DFT results

Within r²SCAN+rVV10, the reaction N-GaMe2* + NH3 + NH3 → N-GaMe(NH2)* + CH4 + NH3 (co-reactant's ligand exchange; following N-H* + GaMe3 → N-GaMe2* + CH4; the grafted Ga is bonded to one N and one NH2 of the surface) on β-Si3N4(0001) with 6.0 NH2 and 6.0 NH per nm² (1.50 nm² cell) (remark: not checked against measurements; other bonds change too) is found to have an energy of the separated products relative to the separated reactants of -0.47 eV and a desorption energy of both gaseous products of 0.43 eV.
Within HSE06-D3(BJ)//r²SCAN+rVV10, the etch step (*Si)(*SiH)2SiH + F2(g) → (*Si)(*SiH)2SiF + HF(g) (F2 replacing H) on hydrogen-terminated silicon (110) with one Si-H bond per top-layer atom (supercell cross-section 1.25 nm²) (remark: not checked against measurements) is found to have an energy of the separated products relative to the separated reactants of -6.65 eV.
Within RPBE//rev-vdW-DF2, SiH$_{2}$Cl$_{2}$* → SiHCl$_{2}$* + H* on Co/Si-terminated CoSi(100) with 1.3 iPr-amd per nm² (1.56 nm² cell, iPr-amd: N,N'-diisopropylacetamidinate) (remark: not checked against measurements; it may split as it lands) is found to have an energy change of the surface reaction, each species adsorbed on its own of -0.31 eV.
*Hf(CH$_{3}$) → *Hf(CH$_{2}$) + *H on the Hf/N-terminated HfN(100) facet was studied in RPBE//rev-vdW-DF2 (remark: this method puts whole depositions too far uphill), where its energy change of the surface reaction, each species adsorbed on its own equals -0.19 eV.
the reaction Ta(N(CH3)2)4(NH)* + H* → Ta(N(CH3)2)3(NH)* + HN(CH3)2* on N-terminated ε-TaN(10-11) was studied in rev-vdW-DF2 (remark: this method puts whole depositions too far uphill), where its energy change of the surface reaction, each species adsorbed on its own equals -1.21 eV.
Within RPBE//rev-vdW-DF2, the reaction NiCl2* → NiCl* + Cl* on Al-terminated NiAl(100) (remark: this method puts whole depositions too far uphill) is found to have an energy change of the surface reaction, each species adsorbed on its own of -0.20 eV.
Within optB88-vdW//rev-vdW-DF2, SiI$_{3}$OCH(CH$_{3}$)$_{2}$* → SiI$_{2}$OCH(CH$_{3}$)$_{2}$* + I* on the Si/Ti-terminated C54-TiSi$_{2}$(131) surface (lattice parameters a < b < c) (remark: not checked against measurements; an adsorbate has partly split) is found to have an energy change of the surface reaction, each species adsorbed on its own of -1.28 eV.
Within optB88-vdW//rev-vdW-DF2, surface SiH$_{3}$CH$_{3}$ splitting into CH$_{3}$ and SiH$_{3}$, all adsorbed, on Ni/Si-terminated NiSi(111) precovered with 1.9 acac per nm² (1.54 nm² cell, acac: acetylacetonate) (remark: not checked against measurements) is found to have an energy change of the surface reaction, each species adsorbed on its own of -0.86 eV.